{"compound": "AgPd₄Sc₅", "space_group": "P4/mmm", "method": "r2SCAN", "scandium 3d occupation number per atom": 1.8, "occupied Sc 3d band centre relative to E_F [eV]": -2.32, "palladium 4d occupation number per atom": 9.3, "occupied Pd 4d band centre relative to E_F [eV]": -3.75, "silver 4d occupation number per atom": 9.7, "occupied Ag 4d band centre relative to E_F [eV]": -5.37}
{"compound": "AsSn₃", "space_group": "Pmm2", "method": "r²SCAN+rVV10", "tin 5s occupation number per atom": 1.5, "occupied Sn 5s band centre relative to E_F [eV]": -6.94, "tin 5p occupation number per atom": 2.4, "occupied Sn 5p band centre relative to E_F [eV]": -3.31, "arsenic 4s occupation number per atom": 1.7, "occupied As 4s band centre relative to E_F [eV]": -10.45}
{"compound": "Fe₆Ga₆Sc", "space_group": "Immm", "method": "r2SCAN", "gallium 4p occupation number per atom": 2.4, "occupied Ga 4p band centre relative to E_F [eV]": -3.58}
{"compound": "GeO₄PbSr", "space_group": "P2₁2₁2₁", "method": "r2SCAN", "lead 6s occupation number per atom": 1.8, "mean energy of the filled lead 6s states measured from the valence band edge [eV]": -5.39, "lead 6p occupation number per atom": 1.0, "mean energy of the filled lead 6p states measured from the valence band edge [eV]": -2.36, "germanium 4s occupation number per atom": 0.5, "mean energy of the filled germanium 4s states measured from the valence band edge [eV]": -6.47}
{"compound": "Nd2Co3Ge5", "space_group": "Ibam", "method": "r2SCAN", "germanium 4p occupation number per atom": 2.8, "occupied Ge 4p band centre relative to E_F [eV]": -3.33}
{"compound": "In₂O₃Ti", "space_group": "Pnma", "method": "r²SCAN+U", "indium 5s occupation number per atom": 1.5, "mean energy of the filled indium 5s states measured from the valence band edge [eV]": -2.80, "indium 5p occupation number per atom": 0.9, "mean energy of the filled indium 5p states measured from the valence band edge [eV]": -3.44, "titanium 3d occupation number per atom": 2.0, "mean energy of the filled titanium 3d states measured from the valence band edge [eV]": -4.97}
{"compound": "Rb4AsCl", "space_group": "I41/amd", "method": "r²SCAN+rVV10", "rubidium 4p occupation number per atom": 6.0, "mean energy of the filled rubidium 4p states measured from the valence band edge [eV]": -12.48, "arsenic 4s occupation number per atom": 1.8, "mean energy of the filled arsenic 4s states measured from the valence band edge [eV]": -8.46, "arsenic 4p occupation number per atom": 4.7, "mean energy of the filled arsenic 4p states measured from the valence band edge [eV]": -0.38}
{"compound": "PuP", "space_group": "Fm-3m", "method": "r2SCAN", "plutonium 6d occupation number per atom": 2.3, "plutonium 5f occupation number per atom": 5.3, "occupied Pu 5f band centre relative to E_F [eV]": -0.77, "phosphorus 3p occupation number per atom": 3.5, "occupied P 3p band centre relative to E_F [eV]": -2.17}
{"compound": "Cs₂Pa₂Se₅", "space_group": "Cmce", "method": "r²SCAN+rVV10", "cesium 5p occupation number per atom": 6.0, "mean energy of the filled cesium 5p states measured from the valence band edge [eV]": -9.56, "protactinium 6d occupation number per atom": 2.5, "protactinium 5f occupation number per atom": 1.7, "mean energy of the filled protactinium 5f states measured from the valence band edge [eV]": -1.38, "selenium 4p occupation number per atom": 4.6}
{"compound": "MgP2O6", "space_group": "C2/c", "method": "r2SCAN", "phosphorus 3p occupation number per atom": 1.1, "mean energy of the filled phosphorus 3p states measured from the valence band edge [eV]": -5.68, "oxygen 2p occupation number per atom": 5.1, "mean energy of the filled oxygen 2p states measured from the valence band edge [eV]": -2.81}
{"compound": "LaOS", "space_group": "Cmce", "method": "r2SCAN", "lanthanum 5d occupation number per atom": 1.3, "mean energy of the filled lanthanum 5d states measured from the valence band edge [eV]": -3.61, "lanthanum 4f occupation number per atom": 0.2, "mean energy of the filled lanthanum 4f states measured from the valence band edge [eV]": -2.76, "oxygen 2p occupation number per atom": 4.7, "mean energy of the filled oxygen 2p states measured from the valence band edge [eV]": -3.27}
{"compound": "AuGaSn₃", "space_group": "C2/c", "method": "r2SCAN", "gold 5d occupation number per atom": 9.5, "occupied Au 5d band centre relative to E_F [eV]": -5.37, "gallium 4s occupation number per atom": 1.3, "occupied Ga 4s band centre relative to E_F [eV]": -5.96, "gallium 4p occupation number per atom": 2.0, "occupied Ga 4p band centre relative to E_F [eV]": -4.07}
{"compound": "Al₂La₃MoO₉", "space_group": "P3̄m1", "method": "r²SCAN+U", "molybdenum 4d occupation number per atom": 4.1, "mean energy of the filled molybdenum 4d states measured from the valence band edge [eV]": -3.38, "oxygen 2p occupation number per atom": 5.0, "mean energy of the filled oxygen 2p states measured from the valence band edge [eV]": -4.26}
{"compound": "Al₂Gd", "space_group": "Fd3̄m", "method": "r2SCAN", "gadolinium 5d occupation number per atom": 2.3, "occupied Gd 5d band centre relative to E_F [eV]": -1.99, "gadolinium 4f occupation number per atom": 7.0, "occupied Gd 4f band centre relative to E_F [eV]": -5.23, "aluminum 3p occupation number per atom": 2.2, "occupied Al 3p band centre relative to E_F [eV]": -3.14}
{"compound": "Bi₂Mg", "space_group": "I4/mmm", "method": "r²SCAN+rVV10", "bismuth 6s occupation number per atom": 1.9, "occupied Bi 6s band centre relative to E_F [eV]": -10.97, "bismuth 6p occupation number per atom": 3.6, "occupied Bi 6p band centre relative to E_F [eV]": -2.65}
{"compound": "F₆NaRhZn", "space_group": "P3̄1c", "method": "r2SCAN", "zinc 3d occupation number per atom": 10, "mean energy of the filled zinc 3d states measured from the valence band edge [eV]": -4.44, "rhodium 4d occupation number per atom": 7.1, "mean energy of the filled rhodium 4d states measured from the valence band edge [eV]": -1.74, "fluorine 2p occupation number per atom": 5.6, "mean energy of the filled fluorine 2p states measured from the valence band edge [eV]": -4.30}